Task: estimate the rev-vdW-DF2 result for CH2CCHC/Ni2Al3(10-11) (Al-terminated).
Answer: shortest bond from adsorbate C to surface Al 1.97 Å, longest C-C bond length within the adsorbate 1.51 Å and C-H bond length within the adsorbate 1.10 Å

Task: estimate the rev-vdW-DF2 result for CH3 on iPr-amd-precovered Al/Ni-terminated NiAl(110) (1.2 iPr-amd/nm²) (1.64 nm² cell, iPr-amd: N,N'-diisopropylacetamidinate).
Answer: shortest bond from adsorbate C to surface Al 2.20 Å, shortest bond from adsorbate C to surface Ni 2.26 Å and C-H bond length within the adsorbate 1.11 Å